Simulation summary

* the gas-phase addition VOCl3 + BCl3 → V(BCl2O)Cl4: ωB97X-D3(BJ) Hirshfeld charge of V in the first reactant 0.45 e, R_B–Cl (reacting bond in reactant 2) 1.74 Å, Mayer bond order (MBO) of the reactive B–Cl bond in the second reactant 1.33, q(B) (Hirshfeld, second reactant) 0.16 e